At the PET-OMAD-S+D3(BJ) (machine-learned potential) level, In4Se3S (P3m1) shows a volume of 26.6 Å³/atom.